DFT results

compound, space group, case, theory, result
VTl2SCl5, I4mm, on the lattice of Tl2TaSCl5, rMS-RPBEl, CBM effective mass 4.32 m_0
Pd2TiO6, P-31m, -, vdW-DF, modulus of rigidity (Hill average) 95.99 GPa; Young's modulus (Voigt–Reuss–Hill average) 244.9 GPa; second-order elastic constant C11 329.2 GPa; second-order elastic constant C12 126.8 GPa; second-order elastic constant C13 139.1 GPa